Relaxed structures from a DFT study of these cases:
- an O vacancy with added H near the interface of amorphous La2O3 on amorphous SiO2
- an O vacancy near the interface of amorphous La2O3 on amorphous SiO2

They can include metastable forms and reference structures, such as a clean host or a free molecule. Learned potentials proposed many of the starting structures, and made any amorphous part.

A periodic cell (HLa36O123Si35, net moment 1 μB), relaxed in r2SCAN:
195
Lattice="11 0 0 0 11 0 0 0 26.0342" pbc="T T T"
Si 1.35 3.881 0.065
La 4.88 10.425 0.087
O 5.715 8.075 0.256
O 0.929 8.175 0.374
La 1.327 0.865 0.484
O 7.398 10.823 0.578
O 9.967 0.406 0.811
La 8.7 2.968 0.76
O 2.716 3.329 0.825
O 0.1 3.293 0.909
La 10.313 6.408 0.921
O 2.995 10.448 1.104
La 2.803 6.965 1.391
O 6.108 3.202 1.519
O 8.756 4.944 2.18
La 7.247 8.912 2.406
O 5.373 10.491 2.442
O 0.887 6.047 2.608
O 9.52 8.241 2.582
O 8.62 2.001 2.826
La 6.449 5.231 2.808
O 1.315 0.958 2.94
O 4.087 5.651 2.921
La 10.057 0.008 3.29
La 2.706 3.731 3.328
La 6.392 1.434 3.437
O 2.735 8.237 3.381
La 3.096 10.559 3.505
O 6.411 7.432 3.983
O 4.148 2.205 4.113
La 9.638 3.841 4.214
La 0.195 7.527 4.233
O 7.906 10.24 4.292
O 6.994 3.954 4.565
O 1.005 3.56 4.897
La 4.035 7.089 4.948
O 0.42 9.826 4.855
O 10.068 1.586 5.061
O 3.6 4.861 5.612
O 10.06 5.692 5.63
O 6.317 1.3 5.798
La 1.196 1.418 5.857
La 7.462 8.546 5.989
O 3.021 10.667 5.975
O 1.841 7.29 6.074
La 5.325 3.38 6.153
La 8.475 0.998 6.57
La 1.456 5.053 6.747
O 5.287 8.141 6.818
La 1.292 9.343 7.063
O 9.234 8.015 7.426
O 8.764 3.14 7.582
La 4.871 10.513 7.647
O 10.629 0.126 7.677
O 7.412 10.201 7.659
O 1.503 2.751 7.768
La 8.88 5.676 7.757
O 6.332 4.981 8.094
O 5.026 2.012 8.299
O 10.932 5.225 8.605
O 2.801 9.911 8.633
O 2.926 5.381 8.851
La 4.867 6.759 8.979
La 9.35 9.687 9.109
La 10.567 2.821 9.237
La 7.024 2.998 9.248
La 3.181 2.934 9.401
O 5.171 9.076 9.755
O 8.837 1.303 9.943
O 8.698 4.359 10.241
La 1.191 6.088 10.426
O 0.297 8.668 10.479
O 1.191 3.696 10.772
La 2.818 9.777 10.85
O 2.62 1.215 10.95
O 6.057 6.5 11.13
O 3.17 7.275 11.182
O 8.537 9.882 11.416
O 6.582 2.435 11.597
O 4.202 3.816 11.563
La 6.407 8.819 11.59
La 8.028 5.517 11.987
La 8.494 1.044 12.114
Si 5.439 3.204 12.441
O 4.967 10.585 12.372
La 2.027 2.577 12.601
O 10.716 6.25 12.631
La 10.311 8.733 12.59
La 4.261 6.102 12.798
O 10.842 1.678 12.96
O 1.542 9.767 13.053
O 6.096 4.46 13.212
O 1.964 5.012 13.317
O 4.666 2.105 13.409
H 8.832 3.43 13.427
O 8.223 7.625 13.388
Si 4.82 0.489 13.673
Si 0.584 5.64 13.854
O 5.701 7.74 13.859
O 9.577 10.7 13.975
O 3.424 0.171 14.442
Si 10.579 0.88 14.368
Si 2.062 10.284 14.473
O 6.163 0.359 14.613
Si 7.139 7.774 14.589
O 10.674 4.545 14.684
Si 9.416 3.54 14.801
O 0.918 6.864 14.931
O 0.954 0.344 15.081
O 9.861 2.066 15.296
O 3.498 6.466 15.438
O 2.385 8.993 15.415
O 7.372 9.157 15.417
O 8.19 4.109 15.681
O 7.394 6.614 15.71
Si 2.175 7.441 15.768
Si 6.714 10.531 15.902
O 5.582 4.813 16.18
Si 7.175 5.179 16.375
Si 4.18 5.488 16.601
O 7.812 0.388 16.731
O 3.05 4.375 16.941
O 5.437 10.256 16.866
O 2.048 7.384 17.387
O 0.94 2.934 17.744
O 4.441 6.449 17.877
O 7.556 5.177 17.963
Si 8.275 1.165 18.061
O 9.884 1.36 18.137
O 7.549 2.609 18.166
Si 2.352 3.59 18.175
Si 3.301 7.477 18.43
Si 5.173 9.922 18.419
O 3.896 8.955 18.535
O 3.393 2.436 18.608
Si 10.733 2.585 18.776
O 9.729 3.86 18.916
Si 8.104 3.958 18.884
O 6.517 9.215 19.032
O 4.823 0.287 19.22
O 7.852 0.397 19.409
O 1.949 4.584 19.398
Si 3.75 1.356 19.758
O 2.84 6.985 19.871
Si 7.579 9.946 20.026
O 2.412 0.578 20.232
O 0.352 2.211 20.234
O 9.019 9.229 20.258
O 7.574 4.061 20.404
Si 2.496 5.568 20.558
O 4.384 2.203 20.988
Si 1.092 1.027 21.076
O 3.839 4.857 21.103
O 0.304 8.22 21.236
O 0.036 10.817 21.152
Si 10.238 9.431 21.336
O 6.772 10.124 21.407
O 1.469 5.947 21.761
Si 4.38 3.555 21.874
Si 7.435 3.805 21.989
Si 1.31 7.496 22.288
O 2.833 8.108 22.278
O 5.863 3.864 22.393
O 1.633 1.534 22.516
O 7.997 2.342 22.452
O 8.161 4.982 22.801
O 9.533 9.445 22.779
Si 6.279 10.081 22.913
O 4.729 9.685 23.141
O 3.474 3.337 23.198
Si 3.849 8.358 23.491
O 6.37 0.545 23.591
O 7.156 9.013 23.746
Si 2.443 2.179 23.773
O 4.885 7.171 23.825
O 0.798 7.764 23.793
Si 7.562 1.639 23.864
Si 8.741 8.697 23.949
O 8.99 7.122 23.981
Si 8.322 5.661 24.261
O 8.799 0.834 24.556
O 1.336 2.961 24.685
O 3.363 1.317 24.783
O 0.954 10.326 24.77
O 7.008 2.719 24.893
O 3.027 8.643 24.873
O 6.877 5.942 24.978
Si 1.32 8.811 24.992
O 9.229 4.884 25.296
Si 5.529 6.802 25.3
O 9.16 9.286 25.393
La 4.872 3.456 25.706
O 1.371 5.457 25.914
Si 8.832 10.822 25.878
O 4.563 5.739 26.031

A periodic cell (HLa36O123Si35, charge -3), relaxed in r2SCAN:
195
Lattice="11 0 0 0 11 0 0 0 26.0342" pbc="T T T"
Si 1.163 3.997 0.112
O 5.651 8.041 0.195
La 4.654 10.506 0.237
O 0.833 8.199 0.367
La 1.219 0.919 0.534
La 8.546 3.066 0.736
O 7.26 10.912 0.685
O 9.848 0.413 0.862
O 2.568 3.725 0.908
La 10.118 6.577 0.925
O 10.979 3.296 0.966
O 2.717 10.287 1.143
La 2.634 6.796 1.326
O 6.322 3.528 1.426
O 8.758 5.046 2.188
La 7.112 8.821 2.252
O 0.653 5.997 2.579
O 5.199 10.184 2.56
O 9.477 8.355 2.675
O 1.133 0.982 2.905
O 8.53 2.115 2.86
O 4.121 5.746 2.871
La 6.611 5.086 3.179
La 6.348 1.326 3.343
La 3.122 3.697 3.318
O 2.502 8.134 3.327
La 9.94 0.092 3.362
La 2.821 10.453 3.46
La 10.123 3.945 3.873
O 6.451 7.417 3.973
O 7.763 10.347 4.04
O 5.248 3.322 4.063
La 0.263 7.63 4.244
La 4.09 7.234 4.806
O 0.589 9.938 4.845
O 1.429 3.507 4.877
O 10.014 1.817 5.147
O 7.807 4.511 5.206
O 10.581 5.621 5.467
O 6.26 1.424 5.807
O 3.879 5.167 5.821
La 7.479 8.764 5.771
La 1.126 1.444 5.959
O 3.084 10.997 6.015
O 1.95 7.428 6.153
La 5.717 3.782 6.337
O 5.26 8.603 6.515
La 1.657 5.097 6.739
La 8.437 1.467 6.774
La 8.924 5.68 7.106
O 9.262 8.06 7.057
La 1.479 9.406 7.186
La 5.041 10.94 7.327
O 7.495 10.479 7.369
O 10.78 0.065 7.562
O 1.512 2.848 7.838
O 8.527 3.459 8.03
O 6.474 5.545 7.958
O 5.248 2.51 8.378
O 10.85 5.288 8.55
La 4.953 7.303 8.616
O 3.388 9.589 8.636
La 9.117 9.718 8.921
O 3.003 5.511 8.951
O 6.744 8.582 9.35
La 10.534 2.985 9.364
La 3.21 3 9.459
O 9.022 1.069 9.661
La 6.917 3.934 9.697
La 1.223 6.172 10.26
O 0.598 8.565 10.343
O 2.615 1.147 10.835
O 1.272 3.759 10.82
O 4.322 7.78 10.942
La 2.829 9.808 10.877
O 8.907 3.759 10.989
O 6.75 5.973 11.266
O 8.685 9.741 11.283
O 6.511 2.267 11.544
La 6.586 8.612 11.547
O 4.276 3.731 11.654
La 8.605 1.143 11.848
O 4.981 10.438 12.248
Si 5.48 3.009 12.53
La 10.357 8.71 12.524
La 4.568 6.045 12.551
O 2.224 6.25 12.563
O 10.654 6.189 12.601
La 1.96 2.517 12.665
La 8.375 5.165 12.733
O 10.928 1.387 12.927
O 1.548 9.589 13.024
O 4.678 1.897 13.434
O 6.128 4.212 13.384
O 8.286 7.663 13.438
H 8.938 3.066 13.46
Si 0.973 5.772 13.49
Si 4.804 0.271 13.596
O 1.097 4.261 13.941
O 5.763 7.609 13.89
O 9.577 10.461 13.913
O 3.358 0.04 14.309
Si 10.534 0.668 14.354
Si 2.038 10.123 14.447
Si 7.185 7.669 14.628
O 6.019 10.926 14.621
Si 8.277 2.388 14.75
O 0.936 6.796 14.833
O 0.904 0.103 15.103
O 9.775 1.776 15.289
O 3.484 6.297 15.41
O 2.477 8.866 15.388
O 7.476 6.343 15.543
O 8.104 3.865 15.594
Si 2.189 7.314 15.694
O 7.327 8.911 15.671
Si 6.625 10.322 15.974
O 5.539 4.694 16.221
Si 7.159 4.958 16.293
Si 4.147 5.383 16.612
O 7.717 0.233 16.769
O 3.027 4.287 17.034
O 5.359 10.148 16.98
O 2.008 7.276 17.321
O 0.908 2.792 17.758
O 7.559 5.066 17.885
O 4.401 6.394 17.865
Si 8.207 1.055 18.055
O 7.503 2.511 18.144
O 9.816 1.232 18.159
Si 2.282 3.497 18.224
Si 3.219 7.378 18.405
Si 5.064 9.825 18.519
O 3.783 8.863 18.603
O 3.32 2.355 18.705
Si 10.674 2.471 18.758
Si 8.073 3.869 18.84
O 9.693 3.759 18.879
O 6.394 9.123 19.172
O 4.707 0.188 19.322
O 7.749 0.333 19.413
O 1.808 4.48 19.439
O 2.716 6.876 19.831
Si 3.659 1.28 19.861
Si 7.471 9.92 20.096
O 0.252 2.135 20.242
O 8.907 9.205 20.338
O 2.317 0.519 20.351
O 7.555 4.005 20.364
Si 2.361 5.495 20.573
O 4.305 2.133 21.076
O 3.697 4.78 21.123
Si 0.986 1.007 21.155
O 0.149 8.186 21.269
O 10.939 10.791 21.253
Si 10.117 9.417 21.424
O 6.704 10.22 21.466
O 1.352 5.931 21.774
Si 4.299 3.517 21.919
Si 7.379 3.789 21.959
O 2.695 8.127 22.23
O 5.801 3.884 22.312
Si 1.192 7.485 22.304
O 7.91 2.321 22.449
O 1.493 1.613 22.565
O 8.113 4.973 22.759
O 9.404 9.47 22.86
Si 6.12 10.156 22.939
O 4.563 9.762 23.021
O 3.426 3.314 23.262
Si 3.718 8.432 23.438
O 6.202 0.615 23.618
O 4.775 7.268 23.74
Si 2.329 2.218 23.84
O 0.687 7.787 23.799
O 6.989 9.09 23.777
Si 7.432 1.667 23.881
O 8.797 7.165 23.972
Si 8.557 8.739 24.005
Si 8.163 5.676 24.23
O 8.636 0.829 24.6
O 3.176 1.294 24.836
O 1.25 3.034 24.753
O 6.677 5.909 24.833
O 2.898 8.722 24.81
O 0.775 10.359 24.781
O 6.906 2.795 24.851
Si 1.206 8.861 24.998
Si 5.369 6.805 25.223
O 9.075 4.958 25.297
O 8.945 9.297 25.477
O 1.024 5.546 25.835
O 4.313 5.773 25.848
La 4.787 3.423 25.882
Si 8.679 10.864 25.959

A periodic cell (HLa36O123Si35, charge -2, net moment 1 μB), relaxed in r2SCAN:
195
Lattice="11 0 0 0 11 0 0 0 26.0342" pbc="T T T"
O 4.556 5.667 0.009
Si 1.339 3.92 0.053
La 4.868 10.456 0.145
O 5.734 7.99 0.338
O 0.927 8.177 0.373
La 1.393 0.885 0.496
O 7.453 10.816 0.63
O 10.012 0.438 0.787
La 8.704 3.004 0.768
O 2.685 3.351 0.818
O 0.091 3.366 0.921
La 10.346 6.413 0.923
O 2.953 10.336 1.138
La 2.851 7.007 1.363
O 6.287 3.337 1.536
O 8.808 4.997 2.193
La 7.287 8.931 2.406
O 5.38 10.418 2.531
O 0.951 6.046 2.595
O 9.58 8.261 2.578
O 8.638 2.028 2.842
La 6.495 5.291 2.814
O 1.372 1.022 2.935
O 4.121 5.706 2.92
La 10.097 0.058 3.283
La 6.352 1.487 3.321
La 2.708 3.807 3.311
O 2.724 8.25 3.395
La 3.099 10.572 3.515
O 6.464 7.467 4.007
O 4.212 2.353 4.104
La 9.677 3.925 4.197
La 0.293 7.585 4.198
O 7.999 10.263 4.291
O 7.09 4.045 4.605
O 0.498 9.871 4.839
O 1.045 3.654 4.928
La 4.092 7.14 4.935
O 10.151 1.655 5.022
O 3.651 4.946 5.628
O 10.067 5.817 5.602
O 6.308 1.348 5.729
La 1.235 1.504 5.883
La 7.528 8.569 5.974
O 3.057 10.776 6.012
La 5.368 3.443 6.138
O 1.895 7.36 6.096
La 8.473 1.12 6.449
O 5.35 8.245 6.744
La 1.53 5.126 6.791
La 1.432 9.419 7.081
O 7.51 10.336 7.521
O 10.715 0.156 7.646
O 8.811 3.19 7.575
La 5.006 10.6 7.633
La 8.899 5.668 7.719
O 9.031 7.989 7.697
O 1.541 2.824 7.803
O 6.409 5.057 8.063
O 5.076 2.085 8.305
O 10.987 5.32 8.616
O 3.02 9.782 8.655
O 3.014 5.452 8.865
La 4.98 6.927 8.959
La 9.328 9.87 9.074
La 10.607 2.923 9.278
La 7.06 3.079 9.276
La 3.211 2.964 9.483
O 5.678 9.146 9.579
O 8.872 1.361 9.917
O 8.715 4.479 10.236
La 1.367 6.231 10.402
O 0.367 8.703 10.487
O 1.192 3.815 10.784
O 2.478 1.285 10.913
La 2.676 9.921 10.886
O 3.531 7.508 10.977
O 6.338 6.584 11.111
O 8.561 9.799 11.352
O 6.56 2.395 11.557
O 4.233 3.814 11.618
La 6.383 8.899 11.638
La 8.524 1.054 12.141
La 8.187 5.404 12.186
O 4.762 10.582 12.326
Si 5.47 3.161 12.475
O 10.605 6.283 12.58
La 10.312 8.745 12.634
La 1.854 2.795 12.706
O 2.128 5.694 12.75
La 4.419 6.172 12.672
O 10.921 1.426 12.946
O 1.52 9.683 13.095
O 6.159 4.429 13.21
H 8.938 3.376 13.32
O 8.2 7.651 13.397
O 4.696 2.073 13.454
Si 0.738 5.678 13.61
Si 4.709 0.448 13.666
O 5.686 7.776 13.918
O 9.52 10.588 13.98
O 0.536 4.201 14.12
Si 10.527 0.779 14.404
O 3.302 0.216 14.45
Si 2.009 10.233 14.515
O 6.01 0.075 14.584
Si 7.134 7.739 14.619
Si 8.336 2.638 14.677
O 0.895 6.851 14.825
O 0.845 0.171 15.186
O 9.77 1.953 15.258
O 3.445 6.369 15.389
O 2.442 8.935 15.409
O 8.073 3.972 15.645
O 7.37 6.492 15.642
O 7.377 9.051 15.558
Si 2.144 7.379 15.696
Si 6.63 10.42 15.924
O 5.506 4.747 16.166
Si 7.116 5.064 16.32
Si 4.12 5.438 16.579
O 7.684 0.355 16.733
O 5.373 10.159 16.921
O 2.998 4.338 16.974
O 1.991 7.323 17.324
O 0.902 2.857 17.734
O 4.387 6.43 17.837
O 7.49 5.11 17.921
Si 8.199 1.106 18.055
O 9.807 1.302 18.11
O 7.472 2.544 18.209
Si 2.301 3.521 18.178
Si 3.22 7.424 18.39
Si 5.105 9.845 18.471
O 3.355 2.366 18.592
O 3.809 8.9 18.578
Si 10.665 2.531 18.726
O 9.676 3.814 18.866
Si 8.053 3.917 18.858
O 6.44 9.133 19.106
O 4.767 0.218 19.267
O 7.809 0.31 19.397
O 1.896 4.477 19.437
Si 3.703 1.315 19.769
O 2.735 6.912 19.82
Si 7.54 9.878 20.049
O 0.259 2.164 20.2
O 2.356 0.561 20.253
O 8.985 9.16 20.27
O 7.566 4.056 20.394
Si 2.443 5.51 20.555
O 4.344 2.185 20.977
Si 1.019 1.018 21.066
O 3.813 4.843 21.093
O 10.987 10.786 21.142
O 0.298 8.198 21.245
Si 10.21 9.392 21.342
O 6.78 10.102 21.447
O 1.434 5.912 21.769
Si 4.351 3.537 21.868
Si 7.419 3.785 21.979
Si 1.305 7.466 22.297
O 2.846 8.036 22.285
O 7.983 2.319 22.434
O 5.843 3.834 22.365
O 1.531 1.576 22.494
O 8.142 4.96 22.798
O 9.507 9.431 22.783
Si 6.259 10.081 22.945
O 4.713 9.659 23.127
O 3.436 3.32 23.18
Si 3.852 8.327 23.51
O 6.338 0.558 23.597
Si 2.374 2.19 23.752
O 0.782 7.766 23.79
O 7.142 9.04 23.805
Si 7.56 1.628 23.862
O 8.96 7.12 23.949
O 4.897 7.163 23.876
Si 8.726 8.696 23.969
Si 8.317 5.651 24.256
O 8.785 0.79 24.536
O 3.261 1.276 24.731
O 1.294 2.995 24.675
O 0.94 10.33 24.771
O 7.051 2.732 24.88
O 3.006 8.627 24.866
O 6.889 5.922 24.988
Si 1.309 8.818 24.993
O 9.26 4.898 25.275
Si 5.53 6.742 25.352
O 9.181 9.275 25.406
La 4.881 3.297 25.785
O 1.385 5.493 25.884
Si 8.864 10.822 25.889

A periodic cell (HLa36O123Si35, charge -1), relaxed in r2SCAN:
195
Lattice="11 0 0 0 11 0 0 0 26.0342" pbc="T T T"
Si 1.344 3.891 0.071
La 4.88 10.426 0.094
O 5.689 8.063 0.251
O 0.928 8.186 0.361
La 1.323 0.867 0.471
O 7.387 10.843 0.549
O 9.951 0.43 0.801
La 8.693 2.973 0.766
O 2.713 3.344 0.828
O 0.094 3.304 0.916
La 10.315 6.425 0.913
O 2.994 10.452 1.101
La 2.808 6.987 1.383
O 6.116 3.24 1.519
O 8.779 4.973 2.165
La 7.277 8.958 2.402
O 5.379 10.524 2.433
O 0.899 6.058 2.59
O 9.54 8.264 2.575
O 8.631 2.048 2.84
La 6.486 5.27 2.813
O 1.308 0.964 2.895
O 4.117 5.689 2.895
La 10.082 0.055 3.306
La 2.756 3.759 3.344
O 2.748 8.269 3.377
La 6.39 1.475 3.465
La 3.108 10.631 3.509
O 4.101 2.117 4.029
O 6.444 7.462 3.957
La 9.714 3.917 4.183
La 0.266 7.578 4.218
O 7.913 10.298 4.256
O 7.026 4.018 4.576
O 1.055 3.632 4.921
La 4.085 7.136 4.922
O 0.43 9.847 4.873
O 10.13 1.66 5.043
O 3.67 4.891 5.584
O 10.053 5.798 5.59
O 6.336 1.409 5.812
La 1.23 1.486 5.918
La 7.524 8.571 5.978
O 3.031 10.747 6.019
O 1.898 7.334 6.071
La 5.418 3.512 6.257
La 8.519 1.127 6.548
O 5.356 8.238 6.725
La 1.545 5.105 6.799
La 1.435 9.387 7.098
O 7.507 10.311 7.519
O 8.822 3.205 7.598
O 10.724 0.151 7.659
La 8.911 5.663 7.738
O 9.04 7.984 7.683
La 5.01 10.594 7.659
O 1.54 2.817 7.813
O 6.4 5.029 8.032
O 5.087 2.082 8.353
O 0.003 5.317 8.615
O 3.031 9.744 8.66
O 3.022 5.45 8.842
La 4.974 6.941 8.987
La 9.348 9.837 9.099
La 10.62 2.933 9.317
La 7.077 3.067 9.331
La 3.215 2.96 9.509
O 5.684 9.148 9.581
O 8.862 1.361 9.908
O 8.721 4.492 10.246
La 1.379 6.234 10.413
O 0.356 8.706 10.476
O 1.204 3.824 10.8
O 2.468 1.281 10.915
La 2.677 9.925 10.896
O 3.53 7.496 10.971
O 6.34 6.589 11.114
O 8.572 9.794 11.359
O 6.577 2.391 11.59
O 4.249 3.812 11.622
La 6.393 8.903 11.654
La 8.537 1.047 12.162
La 8.195 5.41 12.214
O 4.766 10.589 12.319
Si 5.478 3.163 12.494
O 10.614 6.284 12.583
La 1.861 2.793 12.733
La 4.426 6.174 12.692
La 10.32 8.743 12.653
O 2.137 5.696 12.754
O 10.934 1.421 12.954
O 1.531 9.676 13.097
O 6.162 4.436 13.224
H 8.952 3.366 13.311
O 8.204 7.659 13.398
O 4.696 2.076 13.465
Si 0.747 5.679 13.614
Si 4.72 0.448 13.667
O 5.694 7.788 13.917
O 9.53 10.588 13.99
O 0.542 4.199 14.118
Si 10.542 0.776 14.416
O 3.316 0.208 14.451
Si 2.024 10.225 14.519
O 6.034 0.076 14.566
Si 7.141 7.747 14.626
Si 8.357 2.637 14.683
O 0.903 6.849 14.828
O 0.861 0.162 15.191
O 9.791 1.955 15.267
O 3.455 6.358 15.39
O 2.459 8.925 15.406
O 8.088 3.978 15.634
O 7.377 6.492 15.633
O 7.386 9.056 15.564
Si 2.156 7.37 15.699
Si 6.643 10.432 15.92
O 5.521 4.743 16.175
Si 7.131 5.066 16.319
Si 4.13 5.427 16.584
O 7.697 0.367 16.731
O 5.375 10.182 16.905
O 3.007 4.323 16.968
O 1.999 7.318 17.325
O 0.913 2.838 17.753
O 4.392 6.418 17.843
O 7.524 5.121 17.915
Si 8.208 1.117 18.057
O 9.817 1.298 18.136
O 7.49 2.559 18.202
Si 2.31 3.516 18.179
Si 3.231 7.423 18.387
Si 5.113 9.85 18.453
O 3.37 2.373 18.609
O 3.823 8.899 18.563
Si 10.681 2.522 18.756
O 9.694 3.808 18.899
Si 8.073 3.927 18.857
O 6.454 9.136 19.075
O 4.78 0.215 19.266
O 7.795 0.328 19.397
O 1.898 4.487 19.426
Si 3.718 1.31 19.773
O 2.746 6.921 19.822
Si 7.543 9.883 20.025
O 0.281 2.155 20.231
O 8.995 9.182 20.25
O 2.374 0.552 20.26
O 7.561 4.077 20.389
Si 2.449 5.514 20.542
O 4.358 2.176 20.99
Si 1.047 1.005 21.087
O 3.816 4.84 21.08
O 0.277 8.181 21.233
O 0.012 10.776 21.178
Si 10.209 9.391 21.333
O 6.777 10.082 21.424
O 1.45 5.912 21.768
Si 4.357 3.54 21.858
Si 7.415 3.812 21.969
Si 1.296 7.466 22.277
O 2.821 8.082 22.256
O 7.982 2.353 22.44
O 5.841 3.856 22.373
O 1.588 1.541 22.52
O 8.127 4.989 22.798
O 9.494 9.407 22.772
Si 6.26 10.081 22.918
O 4.705 9.69 23.118
O 3.45 3.336 23.185
Si 3.836 8.356 23.467
O 6.351 0.556 23.572
Si 7.548 1.645 23.85
Si 2.42 2.183 23.766
O 4.889 7.183 23.8
O 0.788 7.752 23.782
O 7.125 9.031 23.789
O 8.946 7.12 24.012
Si 8.71 8.695 23.965
Si 8.29 5.649 24.267
O 8.79 0.833 24.527
O 1.324 2.968 24.691
O 0.942 10.323 24.749
O 3.344 1.319 24.773
O 3.015 8.639 24.849
O 6.996 2.716 24.889
O 6.84 5.914 24.985
Si 1.311 8.81 24.973
O 9.211 4.877 25.291
Si 5.501 6.799 25.285
O 9.159 9.296 25.395
La 4.865 3.466 25.713
O 1.36 5.465 25.905
Si 8.826 10.838 25.862
O 4.505 5.744 25.982

A periodic cell (HLa36O123Si35, net moment 1 μB), relaxed in r2SCAN:
195
Lattice="11 0 0 0 11 0 0 0 26.0342" pbc="T T T"
Si 1.327 3.888 0.091
La 4.888 10.425 0.069
O 5.69 8.067 0.26
O 0.911 8.182 0.355
La 1.32 0.856 0.467
O 7.389 10.831 0.564
O 9.953 0.425 0.804
La 8.676 2.968 0.757
O 2.703 3.351 0.842
O 0.081 3.298 0.943
La 10.296 6.432 0.909
O 3.003 10.441 1.08
La 2.785 6.981 1.377
O 6.095 3.241 1.542
O 8.754 4.981 2.161
La 7.258 8.959 2.426
O 5.382 10.523 2.439
O 0.855 6.047 2.609
O 9.539 8.315 2.615
O 8.623 2.033 2.837
La 6.479 5.257 2.846
O 1.297 0.934 2.906
O 4.112 5.71 2.905
La 10.069 0.031 3.296
La 2.778 3.769 3.334
O 2.686 8.254 3.381
La 6.383 1.472 3.471
La 3.118 10.6 3.477
O 6.425 7.469 4.003
O 4.112 2.152 4.082
La 9.766 3.896 4.12
La 0.255 7.577 4.233
O 7.898 10.306 4.302
O 7.018 3.973 4.598
O 1.081 3.598 4.909
La 4.054 7.152 4.934
O 0.411 9.861 4.928
O 10.131 1.664 5.041
O 3.673 4.913 5.592
O 10.076 5.739 5.587
O 6.275 1.342 5.848
La 1.23 1.464 5.864
O 3.109 10.616 5.924
La 7.46 8.563 6.017
O 1.883 7.34 6.125
La 5.389 3.476 6.243
La 8.491 1.072 6.512
La 1.546 5.077 6.791
O 5.307 8.179 6.821
La 1.453 9.437 7.075
O 10.663 0.163 7.647
O 8.759 3.128 7.64
O 7.484 10.288 7.605
La 4.966 10.644 7.618
La 8.906 5.607 7.687
O 8.979 7.924 7.678
O 1.531 2.767 7.784
O 6.391 5 8.053
O 5.086 2.076 8.368
O 10.983 5.247 8.597
O 2.854 10.325 8.659
O 3.019 5.381 8.83
La 4.944 6.811 8.963
La 9.414 9.778 9.067
La 10.598 2.865 9.263
La 7.051 3.049 9.344
La 3.176 2.838 9.511
O 5.277 9.191 9.693
O 8.881 1.31 9.976
O 8.717 4.463 10.265
La 1.342 6.15 10.408
O 0.31 8.598 10.418
O 1.185 3.728 10.779
La 2.912 9.936 10.854
O 3.44 7.375 10.985
O 2.591 1.282 11.124
O 6.352 6.584 11.064
O 8.581 9.745 11.327
O 4.333 3.84 11.54
La 6.401 8.875 11.595
O 6.657 2.407 11.67
La 8.515 0.945 12.122
La 8.167 5.454 12.153
O 4.963 10.657 12.338
Si 5.502 3.2 12.482
O 10.656 6.286 12.535
La 10.399 8.711 12.59
La 1.849 2.795 12.747
La 4.385 6.156 12.695
O 2.122 5.473 12.824
O 10.842 1.469 12.928
O 1.613 9.696 13.015
O 6.184 4.464 13.236
H 9.014 3.405 13.384
O 8.245 7.657 13.385
O 4.705 2.142 13.472
Si 0.7 5.626 13.627
Si 4.813 0.515 13.676
O 5.724 7.794 13.847
O 9.567 10.556 13.989
O 0.303 4.187 14.137
O 3.429 0.157 14.44
Si 10.583 0.738 14.369
Si 2.105 10.217 14.446
O 6.151 0.271 14.602
Si 7.159 7.776 14.588
Si 8.666 2.84 14.749
O 0.922 6.821 14.801
O 0.952 0.201 15.086
O 9.864 1.906 15.317
O 2.462 8.907 15.349
O 3.48 6.353 15.367
O 7.372 9.107 15.502
O 7.375 6.538 15.635
O 8.138 4.036 15.684
Si 2.17 7.358 15.674
Si 6.689 10.494 15.923
O 5.553 4.749 16.176
Si 7.137 5.132 16.356
Si 4.144 5.421 16.571
O 7.768 0.391 16.743
O 3.024 4.309 16.934
O 5.407 10.253 16.885
O 2.019 7.316 17.297
O 0.911 2.867 17.756
O 4.404 6.412 17.826
O 7.541 5.162 17.938
Si 8.228 1.144 18.091
O 9.834 1.327 18.183
O 7.515 2.595 18.187
Si 2.32 3.533 18.169
Si 3.251 7.435 18.363
Si 5.124 9.883 18.425
O 3.846 8.913 18.489
O 3.366 2.385 18.61
Si 10.699 2.56 18.788
O 9.705 3.844 18.916
Si 8.084 3.955 18.879
O 6.468 9.169 19.039
O 4.769 0.227 19.26
O 7.775 0.368 19.422
O 1.919 4.535 19.388
Si 3.709 1.322 19.778
O 2.78 6.954 19.808
Si 7.537 9.904 20.023
O 8.995 9.216 20.241
O 2.366 0.562 20.265
O 0.309 2.205 20.257
O 7.554 4.083 20.399
Si 2.462 5.546 20.525
O 4.346 2.188 20.996
Si 1.048 1.025 21.102
O 3.813 4.853 21.079
O 0.288 8.222 21.22
O 10.988 10.818 21.182
Si 10.206 9.419 21.33
O 6.749 10.061 21.416
O 1.444 5.94 21.734
Si 4.346 3.554 21.863
Si 7.405 3.818 21.983
Si 1.295 7.488 22.262
O 2.825 8.09 22.256
O 7.976 2.36 22.45
O 5.831 3.861 22.381
O 1.592 1.544 22.538
O 8.118 4.996 22.807
O 9.489 9.406 22.767
Si 6.255 10.075 22.918
O 4.701 9.692 23.146
O 3.437 3.357 23.191
Si 3.834 8.35 23.474
O 6.353 0.551 23.566
Si 2.417 2.197 23.779
O 4.891 7.181 23.806
O 0.781 7.757 23.769
O 7.126 9.03 23.789
Si 7.541 1.644 23.855
O 8.945 7.119 24.029
Si 8.71 8.694 23.964
Si 8.283 5.65 24.278
O 8.783 0.839 24.541
O 1.315 2.968 24.71
O 0.946 10.323 24.748
O 3.35 1.34 24.785
O 6.98 2.708 24.898
O 3.007 8.621 24.855
O 6.835 5.909 25.002
Si 1.304 8.805 24.967
O 9.205 4.871 25.298
Si 5.497 6.801 25.295
O 9.161 9.297 25.393
La 4.856 3.475 25.716
O 1.336 5.463 25.927
Si 8.824 10.834 25.868
O 4.492 5.752 25.99
